First-principles data

Ca2ThMn4Si4 in I4mm by DFT (r2SCAN) => E_form -0.50 eV per atom
Br₄ClGdZn in P4/n by DFT (r2SCAN) => density 4.44 g/cm^3, energy relative to the most stable decomposition products 44 meV per atom, E_coh per atom 3.44 eV per atom
CeB3CN3 in P-62c by DFT (PBE) => E_form -0.85 eV per atom
Al₆Ni₃Si in R-3m by DFT (r2SCAN) => net spin moment 0.00 Bohr magnetons per atom
O₁₁Tl₄U₃ in C2/m by DFT (r2SCAN) => atomic volume 18.1 Å³ per atom
Ba₂CrKTe₅ in P2₁/m by r²SCAN+rVV10 => E_form -1.27 eV per atom
BaYFe4O8 in P1 by r²SCAN+U (remark: the magnetic order is undecided) => maximum local moment m_max 3.69 μB, magnetization 0.00 T, ferromagnetic stabilization energy relative to the lowest competing magnetic order -207 meV per magnetic atom
Ba₃Ni₃O₈ in P-3m1 by r²SCAN+U => density 5.80 g/cm^3, energy relative to the most stable decomposition products 173 meV per atom, electronic density of states at the Fermi level N(EF) 0.50 per eV per atom